silicon monovacancy near the interface of HfO$_{2}$ with the (001) face of silicon, 1.6 Å into the Si from interface 2, the lower (001) face of Si against HfO2, at a site bonded to 4 Si by HSE06 (remark: one site in one model; a charge may be bound only by the small cell; this method missed its lab check) => isotropic Si-29 hyperfine coupling of the atom with the most spin (charge state -1) -280.8 MHz
vacant C site near the interface of Al$_{2}$O$_{3}$ on 4H-SiC(0001), Si-coordinated site (CN = 4) in 4H-SiC, d = 4.0 Å from interface 1, (0001) Si face in contact with Al$_{2}$O$_{3}$ by HSE06 (remark: one site in one model; this method missed its lab check) => isotropic Si-29 hyperfine coupling of the atom with the most spin (charge state +1) -202.9 MHz
interstitial H near the interface of pseudomorphic Si on Si0.75Ge0.25(001), 4.1 Å deep in the Si from interface 1, bonds to 2 Si at charge +1 vs. 1 Si at charge -1 by HSE06 (remark: one site in one model; this method missed its lab check) => isotropic Si-29 hyperfine coupling of the atom with the most spin (charge state 0) -117.5 MHz
interstitial Na near the interface of SiO2 on Si3N4, 4.4 Å into the amorphous Si3N4 from interface 2, bonded to 4 N at charge +1, bonded to 4 N at charge -1 by HSE06 (remark: one site in one model; this method missed its lab check) => isotropic Si-29 hyperfine coupling of the atom with the most spin (charge state 0) -306.5 MHz
Si-site S complexed with H in the vicinity of the Si(001)–Si$_{3}$N$_{4}$ interface, in the silicon, 3.3 Å away from interface 1 by HSE06 (remark: one site in one model; this method missed its lab check) => isotropic Si-29 hyperfine coupling of the atom with the most spin (charge state +2) -211.5 MHz
V_O + F near the interface of o-Hf$_{0.5}$Zr$_{0.5}$O$_{2}$(100) on amorphous SiO$_{2}$, within non-crystalline SiO$_{2}$, 1.9 Å from interface no. 1 by HSE06 (remark: one site in one model; this method missed its lab check) => isotropic Si-29 hyperfine coupling of the atom with the most spin (charge state 0) -1455.9 MHz
O vacancy near the interface of SiO$_{2}$ on Si$_{0.75}$Ge$_{0.25}$(001) strained to Si, distance to interface 1 = 0.4 Å, in a-SiO$_{2}$, Si coordination number 2 by HSE06 (remark: one site in one model; this method missed its lab check) => isotropic Si-29 hyperfine coupling of the atom with the most spin (charge state +1) -433.2 MHz
N on Si's site with added H near the interface of nitrided SiO2 on Si(001), in the silicon, 2.6 Å away from interface 1 by HSE06 (remark: one site in one model; this method missed its lab check) => isotropic Si-29 hyperfine coupling of the atom with the most spin (charge state -1) -440.5 MHz
Si_C near the 4H-SiC(1-100)/SiO$_{2}$ interface, 4H-SiC region, 1.9 Å from interface no. 1, 4 Si in the site's first coordination shell by HSE06 (remark: one site in one model; this method missed its lab check) => isotropic Si-29 hyperfine coupling of the atom with the most spin (charge state +1) -7.2 MHz